Computed values

According to G0W0 with spin-orbit coupling, LiSn₂N₃ [Cmc2₁] has a calculated energy gap of 2.10 eV.
According to r2SCAN, LiZnGa [P63/mmc] has a hyperbolic window width ΔE of 0.00 eV, a CIELAB chroma C*ab of 3, a L* colour parameter of 84, a CIE a* of 2, a CIE 1976 colour parameter b* of -2 and a lowest plasma energy ħω_p over all polarisations of 6.43 eV.
At the HSE06 level, LiAgTiO₃ [C2/c] shows a calculated direct band gap of 2.16 eV, a bandgap calculated with spin–orbit coupling (SOC) of 2.10 eV, a D_calc of 5.45 g/cm³ and a formation energy with respect to competing phases of 212 meV per atom.
At the PBEsol level, Ir₂Be₃ [I4/mmm] shows a formation energy of -0.55 eV per atom.
According to HSE06, Cs₂SnGe [P-42c] has a calculated energy gap of 1.62 eV.
At the the Boltzmann equation for a metal (on r²SCAN's electron-phonon coupling, with PBEsol's spin-orbit correction) level, Li₂PtGe [F-43m] (spin-orbit: if heavy) shows a resistivity due to electron-phonon scattering at 300 K of 12.99 micro-ohm cm, a phonon-limited resistivity at 300 K along the most conductive direction (r2SCAN, with any spin-orbit correction) of 12.99 micro-ohm cm, a r2SCAN electrical resistivity anisotropy ratio (max/min, including any SOC correction) of 1.00, a r2SCAN electron mean free path at 300 K, including any spin-orbit correction of 7.1 nm, a Drude relaxation time at 300 K (r2SCAN, with any spin-orbit correction) of 7.1 fs and an electrical resistivity of a square nanowire 8 nm wide at 300 K (r2SCAN, with any SOC correction) of 23.9 micro-ohm cm.
According to r²SCAN+rVV10, ScAlRhTa3O6F12 [P-1] has a cell volume per atom of 15.2 Å³/atom.
At the r2SCAN level, rhombohedral aluminum trifluoride (10-10) shows an E_surf of 1.09 J/m².
According to linear response in r²SCAN, Ti2Pt9Sn [P-3m1] has an electron-phonon coupling constant λ (r2SCAN) of 0.15.
At the Boltzmann equation in PET-MAD, on a structure that the potential relaxed and DFT didn't level, V₂SbAsO₁₀ [P-4] (temperature: 300) shows a relative weight of the Wigner coherence term in κ_lat at 300 K (BTE with an ML interatomic potential) of 14.91 %, a fractional four-phonon scattering rate Γ4/Γ_tot of heat-carrying phonons at 300 K from the Boltzmann transport equation (BTE) using an ML interatomic potential of 11.2 %, a phonon MFP at 50% of cumulative κL at 300 K from the Boltzmann transport equation with an MLIP of 11.8 nm, an a-axis lattice thermal conductivity at 300 K (BTE, machine-learned potential) of 3.47 W/mK, a b-axis lattice thermal conductivity at 300 K (machine-learned interatomic potential, phonon BTE) of 3.47 W/mK and a lattice thermal conductivity along the c axis at 300 K (BTE, MLIP) of 1.12 W/mK.
At the r2SCAN level, Ca7YPd8 [Pmm2] shows a formation energy of -0.71 eV per atom.
According to HSE06, BaWNF₅ [P2₁] has a low-frequency dielectric constant of 6.9.